First-principles data

rhombohedral GeCr2VSe6 in R3 was studied in BEEF-vdW, where its DOS near EF (about ±0.4 eV) equals 0.429 states/eV per atom, its degree of spin polarisation around EF equals 63.55 % and its largest atomic spin magnetic moment equals 2.898 μB.

Within r²SCAN, Ge incorporated on the Al sublattice in orthorhombic perovskite ScAlO3 (with 25% germanium) is found to have a theoretical widest DOS gap near the Fermi level EF of 3.778 eV and a theoretical occupied-unoccupied gap of 0.133 eV.

Within r²SCAN, Se substituting for C in V4AlC2 in Cmcm (1 in 12) is found to have a ΔE_sub of 2.64 eV.

Within r²SCAN+rVV10, monoclinic Ca3Cu4Si2 in C2/m is found to have a DOS near EF (about ±0.4 eV) of 0.419 states/eV per atom.

rhombohedral HfTaVC2 in R3m was studied in r²SCAN, where its a-axis length equals 3.129 Å, its cell length c equals 22.09 Å, its volumetric mass density equals 11.55 g/cm3, its ⟨dNN⟩ equals 2.159 Å and its minimum interatomic distance equals 2.140 Å.

Within PET-MAD-S 1.6 (machine-learned potential), monoclinic Hf8Zr2C7N in Cc (two widely spaced dopants) is found to have an energy of the pair relative to the two isolated defects of 0.008 eV.

Within r²SCAN+D3(BJ), the (11-20) surface of Hf3N4 in R-3m (5.1 Å film) is found to have a specific surface energy of 2.88 J/m².

Within optB88-vdW, Bi incorporated on the Zr sublattice (site 1 of 3) in trigonal Zr3MoAl2N2 in P3m1 (on 1 of 12 sublattice sites) is found to have a DOS near EF (about ±0.4 eV) of 0.426 states/eV per atom.